Simulation summary

| formula | symmetry | case | functional | result |
|---|---|---|---|---|
| Zn2TlCsSb2 | P-3m1 | - | PET-OMat-S (machine-learned potential) | B0 22 GPa |
| Ta3NiS6 | P6322 | Mn substituting for Ni, 1 in 4 | r²SCAN | N(E) within ~0.4 eV of EF 0.345 states/eV per atom; spin polarisation of the electronic states near the Fermi level 13.22 %; total magnetization of the cell 9.175 μB; largest on-site spin moment 4.287 μB |